Crystal; Symmetry; Case; Method; Remark; Result
BaAuP; #187; -; LDA (VWN); -; electronic DOS in a window of about ±0.2 eV centered on the Fermi energy 0.135 states/eV per atom
ZrV3; P4/nmm; -; r2SCAN; -; "electronic DOS in a window of about ±0.2 eV centered on the Fermi energy 1.390 states/eV per atom; Hill-averaged shear modulus G_H 20.18 GPa; Hill Young's modulus E_H 57.65 GPa; elastic constant C11 226.7 GPa; elastic constant C12 83.20 GPa; elastic constant C13 98.49 GPa"
CoAg3Cu4; #25; -; r2SCAN; -; "electronic DOS in a window of about ±0.2 eV centered on the Fermi energy 0.329 states/eV per atom; spin polarization near the Fermi level -11.50 %; maximum local spin moment 1.895 μB"
Hf6C; #162; -; LDA; -; electronic DOS in a window of about ±0.2 eV centered on the Fermi energy 0.728 states/eV per atom
TaWCo3Cu; #160; -; PBEsol; -; "electronic DOS in a window of about ±0.2 eV centered on the Fermi energy 1.343 states/eV per atom; spin polarization near the Fermi level 3.16 %; maximum local spin moment 0.114 μB"
In4AlN3As2; Cm; -1% uniaxial strain along [010]; PBEsol; -; "electronic DOS in a window of about ±0.2 eV centered on the Fermi energy 0.102 states/eV per atom; total energy per atom referenced to zero strain 0.509 meV per atom; uniaxial stress (tension positive) -0.859 GPa"
ScTaMoIr; #216; -; PBEsol; -; "electronic DOS in a window of about ±0.2 eV centered on the Fermi energy 0.952 states/eV per atom; average v_F 3.322 10⁵ m/s; Hill-averaged shear modulus G_H 89.37 GPa; Hill Young's modulus E_H 235.4 GPa; elastic constant C11 357.2 GPa; elastic constant C12 143.7 GPa"
Ag5Al2; I4/mmm; at 2.5 GPa; r2SCAN; -; electronic DOS in a window of about ±0.2 eV centered on the Fermi energy 0.218 states/eV per atom
CdSr2RhO5; #71; -1.5% biaxial strain in the (001) plane; r2SCAN; -; "electronic DOS in a window of about ±0.2 eV centered on the Fermi energy 0.223 states/eV per atom; total energy per atom referenced to zero strain 5.568 meV per atom; mean in-plane stress (negative in compression) -4.166 GPa"
SeTe; #12; +1% biaxial strain in the (001) plane; rev-vdW-DF2; -; "electronic DOS in a window of about ±0.2 eV centered on the Fermi energy 0.346 states/eV per atom; average v_F 7.530 10⁵ m/s; total energy per atom referenced to zero strain 0.990 meV per atom; mean in-plane stress (negative in compression) 0.473 GPa"
Ir7Al3; C2/m; +2% biaxial strain in the (010) plane; PBEsol; -; "electronic DOS in a window of about ±0.2 eV centered on the Fermi energy 0.649 states/eV per atom; total energy per atom referenced to zero strain 12.64 meV per atom"
Mn3Fe3Co2Ni2; #99; -; SOGGA; doubtful; "electronic DOS in a window of about ±0.2 eV centered on the Fermi energy 1.316 states/eV per atom; spin polarization near the Fermi level 21.99 %; maximum local spin moment 2.293 μB"
B20 CrGe; P213; at 6 GPa; TASK; -; "electronic DOS in a window of about ±0.2 eV centered on the Fermi energy 0.516 states/eV per atom; spin polarization near the Fermi level -35.25 %; maximum local spin moment 2.114 μB"
Hf3Ti3CoSeS; P-6; -; WC; -; electronic DOS in a window of about ±0.2 eV centered on the Fermi energy 0.630 states/eV per atom
CrMoO6; #123; -; r2SCAN; -; electronic DOS in a window of about ±0.2 eV centered on the Fermi energy 0.453 states/eV per atom
Ru5RhPt2; #156; -; mBEEF; -; electronic DOS in a window of about ±0.2 eV centered on the Fermi energy 0.996 states/eV per atom